compound  symmetry  functional  result
intermetallic Co₂IrAl₃  P3̄m1, no. 164  PET-OMAD-S (machine-learned potential)  G_VRH 100.9 GPa; VRH Young's modulus 258.4 GPa; maximum zone-centre phonon frequency ω_max of the modelled cell 382.0 cm⁻¹; excess enthalpy over a mechanical mixture of Pm3̄m CoAl and Pm3̄m IrAl 11.15 meV/atom; Hill-averaged Poisson ratio 0.280; longitudinal sound velocity vl (polycrystalline) 6.065 km/s
intermetallic Mo₂RuCu  P4mm, no. 99  PET-OMAD-S (machine-learned potential)  bulk modulus B 254 GPa